Task: estimate the r2SCAN+rVV10 result for a substrate-free film comprising 5 (111) cation planes of the cubic ZrO$_{2}$ crystal (P$\bar{4}$3m) (2 × (O → 2 F) per face per cell, cell area 45 Å²) (remark: not checked against measurements; the film left that phase as it relaxed, and what it became depends on the search).
Answer: excess stress per surface in the direction of the 7.22 Å cell edge (positive values tensile) 1.91 N/m, excess stress per surface transverse to the 7.22 Å cell edge (positive values tensile) 2.09 N/m and magnitude of the excess shear stress per face along the 7.22 Å cell edge 0.16 N/m